Calculated properties

In-for-Zr substitution in amorphous Ru50Zr50, mean over sites / r2SCAN (remark: not checked against measurements; a learned potential made the glass; only 1 site gave a value; sites were chosen for an easy hop of the host's atom) / binding energy to a neighbouring Zr vacancy (positive if they attract): 0.12 eV / barrier to hop into a neighbouring Zr vacancy: 0.31 eV